Calculated properties

* GaGe3LaRh6 (space group Amm2): DFT-r2SCAN magnetic moment 0.00 μB per atom
* GaAlS3 (space group P-3m1): DFT-HSE06 calculated smallest direct band-gap energy E_g,dir 2.88 eV
* CsF7Sb2 (space group C2/c): DD-r2SCANH with spin-orbit coupling calculated energy band gap 7.75 eV
* CaNi3Zn2 (space group P6/mmm): DFT-r2SCAN cell volume per atom 14.5 Å^3/atom